Calculated properties

Within harmonic transition-state theory on r2SCAN+rVV10//rev-vdW-DF2, *Rh(CH₂CHCH₂)(CO)₂ + *H → *Rh(CO)₂ + *CH₃CHCH₂ on Rh(111) (remark: the same calculation in rev-vdW-DF2 missed its lab check on barriers; a ligand is bound by another atom than usual; DFT didn't follow the whole path; the slab's lower magnetic state isn't used) is found to have a common logarithm of the rate constant of the back reaction in s⁻¹ per site, at 300 °C and unit coverages of 5.2.

the reaction CO* → C* + O* on Al/Co-terminated CoAl(110) precovered with 6.6 O per nm² (in-plane cell area 0.91 nm²) was studied in harmonic transition-state theory on rev-vdW-DF2 (remark: this method missed its lab check on clean surfaces' barriers), where its common logarithm of the rate constant of the back reaction in s⁻¹ per site, at 300 °C and unit coverages equals -0.3.

Within harmonic transition-state theory on RPBE//rev-vdW-DF2, TiCl* dissociation to Ti* + Cl* on Al-terminated Al₃Ti(110) at a preadsorbed Al(CH₃) density of 5.7 nm⁻² (in-plane cell area 1.4 nm²) (remark: the layer rearranges into a lower form than its reference; an adsorbed state may be short-lived; the layer has a lower arrangement that the search missed; the search may have missed a lower arrangement of the layer; no saddle, and the path may rise further) is found to have a common logarithm of the rate constant of the back reaction in s⁻¹ per site, at 300 °C and unit coverages of 6.9.

Within harmonic transition-state theory on optB88-vdW//rev-vdW-DF2, the reaction Ni(tmeda)Cl2* + AlI3* → Ni(tmeda)Cl* + AlClI3* on Al-terminated Ni2Al3(10-11) (tmeda: tetramethylethylenediamine) (remark: the same calculation in rev-vdW-DF2 missed its lab check on barriers; an adsorbate has partly split; further bonds break past the saddle) is found to have a common logarithm of the rate constant of the back reaction in s⁻¹ per site, at 300 °C and unit coverages of 9.6.

Within harmonic transition-state theory on optB88-vdW//rev-vdW-DF2, the SiHCl₃* → SiHCl₂* + Cl* step on Ni-terminated δ-Ni₂Si(100), indexed with b < a < c, at an Si precoverage of 13.4 nm⁻² (in-plane cell area 1.05 nm²) (remark: the same calculation in rev-vdW-DF2 missed its lab check on clean surfaces' barriers; the surface itself rearranges) is found to have a common logarithm of the rate constant of the back reaction in s⁻¹ per site, at 300 °C and unit coverages of -3.6.

Within harmonic transition-state theory on optB88-vdW//rev-vdW-DF2, the reaction Ni(tmeda)Cl* + Al(C2H5)3Cl* → Ni(tmeda)(C2H5)Cl* + Al(C2H5)2Cl* on Al-terminated NiAl(100) (tmeda: tetramethylethylenediamine) (remark: the same calculation in rev-vdW-DF2 missed its lab check on barriers; a bond is so stretched that an adsorbate may be little more than its pieces; a pose with a barely broken bond is lower; close to its periodic image, so may depend on the cell's size; a much lower path may exist; only an estimate, as no saddle converged; further bonds break past the saddle) is found to have a common logarithm of the rate constant of the back reaction in s⁻¹ per site, at 300 °C and unit coverages of 1.5.

the surface reaction H₂(ad) → 2 H(ad) on Ru(0001) with coadsorbed CH₂CHCH₂ (2.9 nm⁻²) (in-plane cell area 1.02 nm²) was studied in harmonic transition-state theory on optB88-vdW//rev-vdW-DF2 (remark: the same calculation in rev-vdW-DF2 missed its lab check on clean surfaces' barriers), where its common logarithm of the rate constant of the back reaction in s⁻¹ per site, at 300 °C and unit coverages equals 7.5 and its log10(reaction probability per collision from the gas) at 300 °C, site blocking by the layer ignored equals 0.0.

Within harmonic transition-state theory on r2SCAN+rVV10//rev-vdW-DF2, the reaction NiCp2* → Ni(cyclo[CCHCHCHCH])(Cp)* + H* on Ni/Si-terminated NiSi(010) (axes b < a < c) (remark: the same calculation in rev-vdW-DF2 missed its lab check on barriers; an adsorbate's ring lies on the surface, and has nearly left its metal) is found to have a common logarithm of the rate constant of the back reaction in s⁻¹ per site, at 300 °C and unit coverages of -11.4.

Within harmonic transition-state theory on rev-vdW-DF2, the surface reaction RuCl₂* → RuCl* + Cl* on CsCl-type RuSi (110), Ru/Si-terminated, carrying 14.4 Si per nm² beforehand (in-plane cell area 0.97 nm²) (remark: this method missed its lab check on clean surfaces' barriers; an adsorbed state may be short-lived; the surface itself rearranges; the saddle has no imaginary mode on a rigid slab; a lower path, on which other bonds change too, may exist) is found to have a common logarithm of the rate constant of the back reaction in s⁻¹ per site, at 300 °C and unit coverages of 3.1.

Within harmonic transition-state theory on r2SCAN+rVV10//rev-vdW-DF2, the reaction Ir(EtCp)(chd)* + O* → Ir(cyclo[CH2CHCHCHCHCH])(EtCp)* + OH* on Ir(111) (chd: 1,3-cyclohexadiene) (remark: the same calculation in rev-vdW-DF2 missed its lab check on barriers; an adsorbate's ring lies on the surface, and has nearly left its metal) is found to have a common logarithm of the rate constant of the back reaction in s⁻¹ per site, at 300 °C and unit coverages of -21.1.

the reaction WO2* → WO* + O* on Si-terminated tetragonal WSi2(112) precovered with 16.9 Si per nm² (1.24 nm² cell) was studied in harmonic transition-state theory on RPBE//rev-vdW-DF2 (remark: the surface itself rearranges; the layer rearranges into a lower form than its reference; the layer has a lower arrangement that the search missed), where its common logarithm of the rate constant of the back reaction in s⁻¹ per site, at 300 °C and unit coverages equals 2.7.

Within harmonic transition-state theory on optB88-vdW//rev-vdW-DF2, the surface reaction HCOOH_ads → HCOO_ads + H_ads on Mo(321) with 7.2 × 10¹⁴ cm⁻² of preadsorbed Cl (in-plane cell area 1.11 nm²) (remark: the same calculation in rev-vdW-DF2 missed its lab check on clean surfaces' barriers) is found to have a common logarithm of the rate constant of the back reaction in s⁻¹ per site, at 300 °C and unit coverages of 4.3.

SiH₃CH₃* → SiH₂CH₃* + H* on the Si-terminated (101̄1) surface of hexagonal MoSi₂ was studied in harmonic transition-state theory on RPBE//rev-vdW-DF2, where its common logarithm of the rate constant of the back reaction in s⁻¹ per site, at 300 °C and unit coverages equals 1.3 and its log10 of the reactive sticking probability at 300 °C equals -10.2.

the reaction cyclo[C(CH₃)(SiCl₃)CHCHCHCH]* → cyclo[C(CH₃)(SiCl₂)CHCHCHCH]* + Cl* on Si-terminated ZrSi₂(021) (axes c < a < b) was studied in harmonic transition-state theory on RPBE//rev-vdW-DF2, where its common logarithm of the rate constant of the back reaction in s⁻¹ per site, at 300 °C and unit coverages equals -5.5 and its log10 of the reactive sticking probability at 300 °C equals -21.7.

the Si₃H₈* → SiH₃SiH₂SiH₂* + H* step on Si-terminated NbSi₂(101̄2) at a CH₃ precoverage of 7.8 nm⁻² (in-plane cell area 1.53 nm²) was studied in harmonic transition-state theory on optB88-vdW//rev-vdW-DF2 (remark: the same calculation in rev-vdW-DF2 missed its lab check on clean surfaces' barriers; the surface itself rearranges; an adsorbed state may be short-lived; may include a further rebuilding of the surface; getting through the layer probably has a higher barrier), where its common logarithm of the rate constant of the back reaction in s⁻¹ per site, at 300 °C and unit coverages equals 10.2.

the reaction SiH2Cl2* → SiHCl2* + H* on Si-terminated CoSi2(111) precovered with 2.7 Me-amd per nm² (1.49 nm² cell, Me-amd: N,N'-dimethylacetamidinate) was studied in harmonic transition-state theory on r2SCAN+rVV10//rev-vdW-DF2 (remark: the same calculation in rev-vdW-DF2 missed its lab check on clean surfaces' barriers; the layer rearranges into a lower form than its reference; the layer has a lower arrangement that the search missed), where its common logarithm of the rate constant of the back reaction in s⁻¹ per site, at 300 °C and unit coverages equals 4.1.